First-principles data

Task: estimate the r2SCAN meta-GGA result for TaNi12Si3 (P4/mmm).
Answer: bare plasma frequency ωpl 2.19 eV, RMS Fermi velocity 3.07 ×10⁵ m/s, interconnect figure of merit ρλ 32.2 ×10⁻¹⁶ Ω m², smallest intraband plasma frequency 1.22 eV, plasma frequency along the direction where it is highest 2.53 eV and resistivity × MFP along the best axis 23.7 ×10⁻¹⁶ Ω m²